Computed values

[AM05] Na2LiRhH6 (space group P-3m1, trigonal), Cd-for-Na substitution (Cd_Na), 1 in every 6 substituted: calculated largest energy gap near the Fermi level = 2.387 eV, calculated occupied-unoccupied gap = 0.000 eV